Simulation summary

compound; space group; system; theory; remark; E_surf [J m-2]
fluorite-type iron disilicide (1 1 1) surface; -; 6.2 Å film; DFT-PBE; -; 1.3
monoclinic ordered Hf0.5Ti0.5O2 (0 0 1) surface; P2/c; 7.6 Å film; DFT-PBEsol; -; 1.2
delta-Al3Ni2 (10-10) surface; -; 10.5 Å film; EAM (force field); -; 1.9
trigonal AlGa2AsSb2 (11-20) surface; P3m1; 6.5 Å film; revPBE; doubtful: it includes the strain energy of another functional's geometry; 0.5